DFT results

r2SCAN+rVV10 run on t-HfO2 (101) slab in vacuum (P42/nmc, 6 cation layers), indexed with a = 3.6 Å, b = 3.6 Å, c = 5.2 Å, no adsorbates, Y-doped in the second cation layer, 2 Y on Hf sites and 1 O vacancy per 45 Å² cell (remark: not checked against measurements; the doped film is only metastable) finished: average bond-vector distortion on doping, cation layer 1 counted from the dopant side = 0.52 angstrom, average bond-vector distortion on doping, cation layer 2 counted from the dopant side = 0.33 angstrom, average bond-vector distortion on doping, cation layer 3 counted from the dopant side = 0.11 angstrom, average bond-vector distortion on doping, cation layer 4 counted from the dopant side = 0.06 angstrom, average bond-vector distortion on doping, cation layer 5 counted from the dopant side = 0.03 angstrom, average bond-vector distortion on doping, cation layer 6 counted from the dopant side = 0.02 angstrom
r2SCAN+rVV10 run on t-Hf0.5Zr0.5O2 (101) slab in vacuum (P42/nmc, 6 cation layers), indexing cell 3.6 × 3.6 × 5.2 Å, Hf–Zr alternating-plane order, bare faces, 2 Nd-for-Hf and 1 O vacancy per 45 Å² cell, dopants in the surface cation layer (remark: not checked against measurements; the doped film is only metastable) finished: average bond-vector distortion on doping, cation layer 1 counted from the dopant side = 0.43 angstrom, average bond-vector distortion on doping, cation layer 2 counted from the dopant side = 0.43 angstrom, average bond-vector distortion on doping, cation layer 3 counted from the dopant side = 0.10 angstrom, average bond-vector distortion on doping, cation layer 4 counted from the dopant side = 0.03 angstrom, average bond-vector distortion on doping, cation layer 5 counted from the dopant side = 0.01 angstrom, average bond-vector distortion on doping, cation layer 6 counted from the dopant side = 0.01 angstrom
r2SCAN+rVV10 run on isolated slab with 6 metal-atom layers built from bulk P21/c Hf0.5Zr0.5O2 in the (-111) orientation, alternate hafnium and zirconium planes, bare faces, 2 gadolinium in place of hafnium and 1 oxygen vacancy per 44 Å² cell, dopants in the second cation layer (remark: not checked against measurements; includes a move of the O vacancy to the surface) finished: average bond-vector distortion on doping, cation layer 1 counted from the dopant side = 0.80 angstrom, average bond-vector distortion on doping, cation layer 2 counted from the dopant side = 0.51 angstrom, average bond-vector distortion on doping, cation layer 3 counted from the dopant side = 0.25 angstrom, average bond-vector distortion on doping, cation layer 4 counted from the dopant side = 0.12 angstrom, average bond-vector distortion on doping, cation layer 5 counted from the dopant side = 0.06 angstrom, average bond-vector distortion on doping, cation layer 6 counted from the dopant side = 0.05 angstrom
r2SCAN+rVV10 run on t-HfO2 (101) slab in vacuum (P42/nmc, 6 cation layers), indexed on a 3.6 × 3.6 × 5.2 Å cell, bare, doped with 1 N for O and 1 F for O per 45 Å² cell, dopants in the second cation layer (remark: not checked against measurements; includes the doped film's leaving its phase) finished: average bond-vector distortion on doping, cation layer 1 counted from the dopant side = 0.49 angstrom, average bond-vector distortion on doping, cation layer 2 counted from the dopant side = 0.50 angstrom, average bond-vector distortion on doping, cation layer 3 counted from the dopant side = 0.49 angstrom, average bond-vector distortion on doping, cation layer 4 counted from the dopant side = 0.49 angstrom, average bond-vector distortion on doping, cation layer 5 counted from the dopant side = 0.50 angstrom, average bond-vector distortion on doping, cation layer 6 counted from the dopant side = 0.50 angstrom
r2SCAN+rVV10 run on a free-standing (101) film of 6 cation layers cut from tetragonal (P42/nmc) Hf0.5Zr0.5O2, indexed on a 3.6 × 3.6 × 5.2 Å cell, Hf and Zr in alternate planes, bare, doped with 2 Sc for Hf and 1 O vacancy per 45 Å² cell, dopants in the middle layers (remark: not checked against measurements; the doped film is only metastable) finished: average bond-vector distortion on doping, cation layer 1 from the surface, two-face average = 0.18 angstrom, average bond-vector distortion on doping, cation layer 2 from the surface, two-face average = 0.27 angstrom, average bond-vector distortion on doping, cation layer 3 from the surface, two-face average = 0.20 angstrom
r2SCAN+rVV10 run on isolated slab with 6 metal-atom layers built from bulk P21/c ZrO2 in the (-111) orientation, with 2 H2O taken up on each face, doped with 1 Al for Zr and 1 interstitial H per 44 Å² cell, dopants in the second cation layer (remark: not checked against measurements) finished: average bond-vector distortion on doping, cation layer 1 counted from the dopant side = 0.11 angstrom, average bond-vector distortion on doping, cation layer 2 counted from the dopant side = 0.24 angstrom, average bond-vector distortion on doping, cation layer 3 counted from the dopant side = 0.06 angstrom, average bond-vector distortion on doping, cation layer 4 counted from the dopant side = 0.01 angstrom, average bond-vector distortion on doping, cation layer 5 counted from the dopant side = 0.00 angstrom, average bond-vector distortion on doping, cation layer 6 counted from the dopant side = 0.00 angstrom
r2SCAN+rVV10 run on a free-standing (001) film of 6 cation layers cut from polar orthorhombic (Pca21) ZrO2, polar axis c, 1×2 cell, with 2 × (OH⁻ added on the positive face and H⁺ added on the negative face), doped with 1 Ti for Zr per 53 Å² cell, dopants in the outermost cation layer at the polarization's positive face (remark: not checked against measurements) finished: mean doping-induced bond-vector change in cation layer 1 from the positive polar face = 0.10 angstrom, mean doping-induced bond-vector change in cation layer 2 from the positive polar face = 0.04 angstrom, mean doping-induced bond-vector change in cation layer 3 from the positive polar face = 0.01 angstrom, mean doping-induced bond-vector change in cation layer 4 from the positive polar face = 0.01 angstrom, mean doping-induced bond-vector change in cation layer 5 from the positive polar face = 0.00 angstrom, mean doping-induced bond-vector change in cation layer 6 from the positive polar face = 0.00 angstrom
r2SCAN+rVV10 run on unsupported (100) nanosheet comprising 6 cationic layers of orthorhombic Pca21-ZrO2, clean 1×2 slab, polar direction c, 1 V_O and 2 substitutional Lu on Zr sites per 51 Å² cell, dopants in cation layer 1 (surface) (remark: not checked against measurements; the doped film is only metastable) finished: average bond-vector distortion on doping, cation layer 1 counted from the dopant side = 0.49 angstrom, average bond-vector distortion on doping, cation layer 2 counted from the dopant side = 0.13 angstrom, average bond-vector distortion on doping, cation layer 3 counted from the dopant side = 0.04 angstrom, average bond-vector distortion on doping, cation layer 4 counted from the dopant side = 0.02 angstrom, average bond-vector distortion on doping, cation layer 5 counted from the dopant side = 0.01 angstrom, average bond-vector distortion on doping, cation layer 6 counted from the dopant side = 0.01 angstrom